DFT results

formula, symmetry, theory, result
YNiO3, "P21/c, #14", r2SCANh, computed least direct gap 1.48 eV; density 6.20 g/cm³
Ba2CoO4, P21/c, HSE06, computed least direct gap 3.08 eV